{"formula": "KBaP", "sg": "F-43m, cubic", "xc": "PET-OMat-S (machine-learned potential)", "lowest zone-center optical phonon frequency (negative if imaginary) [cm^-1]": 115.3}
{"formula": "NiCuIn", "sg": "F-43m, cubic", "case": "using the NiAuIn cell parameters", "xc": "PBEsol", "net spin moment [μB per atom]": 0.00}
{"formula": "TiNbV4", "sg": "F-43m, cubic", "case": "using the TiNbCr4 cell parameters", "xc": "PBEsol", "density of states within about 0.2 eV of the Fermi energy [states/eV per atom]": 1.557}
{"formula": "NbTiB4", "sg": "P6/mmm, hexagonal", "xc": "r²SCAN", "ρph(300 K) in the ab plane [micro-ohm cm]": 5.780, "ρc (phonon-limited, 300 K) [micro-ohm cm]": 6.163, "total EPC strength λ": 0.313, "electronic mean free path ℓ at 300 K [nm]": 15.96}
{"formula": "V2NbCN2", "sg": "Imm2, orthorhombic", "xc": "PBEsol", "remark": "without LO-TO splitting", "top zone-centre optical mode [cm^-1]": 740}
{"formula": "Sn2Ge7Si3", "sg": "P3m1, trigonal", "case": "+3% shear, axes [1-100] and [11-20]", "xc": "PBEsol", "lowest zone-center optical phonon frequency (negative if imaginary) [cm^-1]": 34.06}
{"formula": "Ag4Ge2TeS5", "sg": "Cm, monoclinic", "xc": "HSE06", "calculated energy band gap [eV]": 1.59}
{"formula": "BaWAs3", "sg": "C2/m, monoclinic", "case": "pressure: 3 GPa", "xc": "r²SCAN", "remark": "doubtful: two programs disagree under PBEsol", "longest center-to-vertex distance in the As coordination polyhedron [Å]": 2.549}